| crystal | space group | case | functional | remark | result |
|---|---|---|---|---|---|
| orthorhombic La2OSe2 | Ibam, orthorhombic | - | PBEsol | without LO-TO splitting | maximum zone-center phonon frequency (no LO-TO splitting) 435 cm-1 |
| rhombohedral MnCo3 | R-3m, rhombohedral | - | r2SCAN | - | cell volume per atom 12 A^3/atom |
| monoclinic Li2HfBr2I4 | C2/m, monoclinic | - | HSE06 | - | crystallographic density Dx 4.101 g/cm3; nearest-neighbor distance averaged over all atoms 2.661 Å; lattice parameter a 13.09 Å; lattice parameter b 8.165 Å; c 7.053 Å; cell angle beta (conventional cell) 112.5 deg |
| tetragonal Cu2HgPbTe4 | I-42m, tetragonal | - | optB86b-vdW | - | N(E) within ~0.4 eV of EF 0.379 states/eV per atom |
| tetragonal Ca6MgCd3Ga2 | I4mm, tetragonal | - | r2SCAN-L | - | ΔEf -0.3 eV/atom |
| triclinic In6N2P2SbAs | P1, triclinic | - | r2SCAN | - | crystallographic density Dx 5.747 g/cm3; nearest-neighbor distance averaged over all atoms 2.336 Å; lattice parameter a 6.973 Å; lattice parameter b 6.975 Å; c 7.052 Å; average distance from As to its 4 nearest neighbors 2.640 Å |
| hexagonal CaAu5 | P6/mmm, hexagonal | - | r2SCAN | - | c-axis resistivity–mean free path product 8.122 10⁻¹⁶ Ω m² |
| trigonal CsGeSbI6 | P312, trigonal | - | TASK | doubtful | average electron effective mass 1.35 mₑ |
| monoclinic V4Ni | C2/m, monoclinic | (001)-plane biaxial strain: -3% | r2SCAN | without LO-TO splitting | maximum zone-center phonon frequency (no LO-TO splitting) 293 cm-1 |
| orthorhombic ScTi2Nb3Mo3Ga3 | Cmm2, orthorhombic | - | HSE03 | - | calculated VBM–CBM gap 0.0 eV |
| monoclinic NbTiCN | P2/m, monoclinic | - | HSE06 | - | ΔEf -1.2 eV/atom |
| orthorhombic Ta3B4 | Immm, orthorhombic | - | PBEsol | - | ρ(300 K) 9 micro-ohm cm |
| monoclinic In2Al2N3P | Cm, monoclinic | uniaxial strain ε = +0.5% along [001] | r2SCAN | - | cell volume per atom 15 A^3/atom |
| trigonal YCu3Sb2 | P-3m1, trigonal | - | PET-OMAD-S (machine-learned potential) | - | minimum optical phonon frequency ω_min at the Γ point (imaginary modes negative) 55.89 cm-1 |
| trigonal AlSCl | P3m1, trigonal | uniaxial strain ε = +1.5% along [1-100] | r2SCAN+D3(BJ) | - | energy relative to the unstrained structure 1.380 meV per atom; uniaxial tensile stress (negative in compression) 1.272 GPa |
| CdSb2PbO6 | R3 | - | SevenNet-l3i5 (machine-learned potential) | - | C44 6.75 GPa; Poisson's ratio (Voigt–Reuss–Hill average) 0.375; polycrystalline P-wave velocity 2.663 km/s; speed of sound (shear waves, polycrystal) 1.190 km/s; ΘD (elastic) 156.1 K |